Ti$_8$Mo$_2$NiPd (I4/mmm, no. 139) by r2SCAN+rVV10 => density of states N(E) averaged over approximately E$_F$ ± 0.4 eV 1.258 states/eV per atom